Computed values

When La on Ca's site in CaF2 (Fm-3m) (net spin 0 μB at charge +1 and 1 μB at charge 0) is calculated with DD-r2SCAN (remark: such barriers missed their lab check, and real ones can be far lower), the Marcus barrier for electron capture in charge state +1 is 0.00 eV.
When a C substitutional on Al in wurtzite aluminum nitride (overall spin moment 0 μB when the defect charge is -1, 1 μB when it is -2, metastable arrangement when it is -1) is calculated with HSE06 (remark: it has rearranged away from the named sites; one charge is never the lowest (negative U); the carrier changes its orbital on the way; one vibration describes it poorly; from an extrapolated curve; such barriers missed their lab check, and real ones can be far lower), the Marcus barrier for electron capture in charge state -1 is 0.33 eV.